First-principles data

At the r2SCAN level, TlTi4S8 [R-3m] shows a theoretical density of 3.41 g/cm^3, a formation energy ΔEcp relative to the most competing phases of -2 meV/atom, a cohesive energy Ec of 4.86 eV per atom and a N(EF) of 0.43 per eV per atom. According to r2SCAN, BaHo2FeS5 [I4/mcm, No. 140] has a theoretical density of 5.79 g/cm^3 and a formation energy ΔEcp relative to the most competing phases of 87 meV/atom. According to r2SCAN+rVV10, Pd3Bi [Pmma, No. 51] has a theoretical density of 12.90 g/cm^3, a formation energy ΔEcp relative to the most competing phases of -5 meV/atom, a cohesive energy Ec of 4.23 eV per atom and a N(EF) of 0.43 per eV per atom. According to r2SCAN, LaSb3O9 [P21/m, No. 11] has a theoretical density of 6.40 g/cm^3, a formation energy ΔEcp relative to the most competing phases of 39 meV/atom and a cohesive energy Ec of 4.83 eV per atom. According to r2SCAN, Ca3V4O13 [C2/c, No. 15] (ISPIN = 1) has a theoretical density of 3.08 g/cm^3 and a cohesive energy Ec of 5.99 eV per atom. At the r2SCAN+rVV10 level, HgBiAs [P3m1, No. 156] shows a theoretical density of 9.79 g/cm^3, a formation energy ΔEcp relative to the most competing phases of 84 meV/atom, a cohesive energy Ec of 2.06 eV per atom and a N(EF) of 0.27 per eV per atom. According to r2SCAN, Cu5Si [R32, No. 155] has a theoretical density of 8.32 g/cm^3, a formation energy ΔEcp relative to the most competing phases of 15 meV/atom, a cohesive energy Ec of 4.08 eV per atom and a N(EF) of 0.28 per eV per atom. In the lab, Cu5Si (cubic, P4332) shows a density of 7.9 g/cm³. According to r2SCAN+U, BaEr2NiO5 [Immm, No. 71] has a theoretical density of 8.43 g/cm^3 and a formation energy ΔEcp relative to the most competing phases of 12 meV/atom. At the r2SCAN level, Ti3Rh2In3 [P-62m, No. 189] shows a theoretical density of 8.18 g/cm^3, a formation energy ΔEcp relative to the most competing phases of -5 meV/atom, a cohesive energy Ec of 4.56 eV per atom and a N(EF) of 0.41 per eV per atom. According to r2SCAN, BaB4O7 [Pnma] has a theoretical density of 4.55 g/cm^3, a formation energy ΔEcp relative to the most competing phases of -13 meV/atom and a cohesive energy Ec of 6.70 eV per atom. Measurements on BaB4O7 (monoclinic, P21/c) find a density of 3.57 g/cm³ (single crystal). At the r2SCAN+rVV10 level, K5ScO4 [Pmmn, No. 59] shows a theoretical density of 2.48 g/cm^3, a formation energy ΔEcp relative to the most competing phases of 18 meV/atom and a cohesive energy Ec of 3.99 eV per atom. According to r2SCAN+rVV10, Sc3GaO6 [R-3, No. 148] has a theoretical density of 4.42 g/cm^3, a formation energy ΔEcp relative to the most competing phases of 11 meV/atom and a cohesive energy Ec of 6.74 eV per atom. At the r2SCAN level, SrGaH5 [Pnma, No. 62] shows a theoretical density of 3.06 g/cm^3, a formation energy ΔEcp relative to the most competing phases of 24 meV/atom and a cohesive energy Ec of 2.63 eV per atom. At the r2SCAN+rVV10 level, ordered K0.5Na0.5W0.875Mo0.125O3 [P4mm, No. 99] shows a theoretical density of 7.08 g/cm^3, a formation energy ΔEcp relative to the most competing phases of 0 meV/atom, a cohesive energy Ec of 5.88 eV per atom and a N(EF) of 0.18 per eV per atom. According to r2SCAN, BaCu3O4 [Cmmm, No. 65] has a theoretical density of 5.45 g/cm^3, a formation energy ΔEcp relative to the most competing phases of 11 meV/atom and a cohesive energy Ec of 4.44 eV per atom. According to r2SCAN+U, Sr7Cu16FeO24 [Cm] has a theoretical density of 5.48 g/cm^3 and a formation energy ΔEcp relative to the most competing phases of 60 meV/atom. At the r2SCAN+rVV10 level, Hg3In [C222, No. 21] shows a theoretical density of 11.98 g/cm^3, a formation energy ΔEcp relative to the most competing phases of 16 meV/atom, a cohesive energy Ec of 1.22 eV per atom and a N(EF) of 0.32 per eV per atom. According to r2SCAN+U+rVV10, Ni2GeO4 [Fd-3m] has a theoretical density of 6.08 g/cm^3 and a formation energy ΔEcp relative to the most competing phases of -43 meV/atom. According to r2SCAN+U, Ca3FeAlZr2SiO12 [I-42d] has a theoretical density of 4.08 g/cm^3 and a formation energy ΔEcp relative to the most competing phases of -9 meV/atom. At the r2SCAN+rVV10 level, Y3Bi2Se [P-3m1, No. 164] shows a theoretical density of 7.40 g/cm^3, a formation energy ΔEcp relative to the most competing phases of 18 meV/atom, a cohesive energy Ec of 4.89 eV per atom and a N(EF) of 0.28 per eV per atom. According to r2SCAN, Ti4O [R-3, No. 148] has a theoretical density of 4.80 g/cm^3, a formation energy ΔEcp relative to the most competing phases of 7 meV/atom, a cohesive energy Ec of 5.54 eV per atom and a N(EF) of 0.38 per eV per atom. According to r2SCAN+rVV10, Na2ZnGe3 [Cm, No. 8] has a theoretical density of 4.60 g/cm^3, a formation energy ΔEcp relative to the most competing phases of 26 meV/atom, a cohesive energy Ec of 2.82 eV per atom and a N(EF) of 0.16 per eV per atom. According to r2SCAN, Na2ZnGeS4 [I-4, No. 82] has a theoretical density of 2.85 g/cm^3, a formation energy ΔEcp relative to the most competing phases of 10 meV/atom and a cohesive energy Ec of 3.39 eV per atom. According to r2SCAN+rVV10, CsSbSe2 [P21/c, No. 14] has a theoretical density of 4.87 g/cm^3, a formation energy ΔEcp relative to the most competing phases of -19 meV/atom and a cohesive energy Ec of 3.09 eV per atom. Experiment gives it a density of 4.92 g/cm³ (direct density measurement).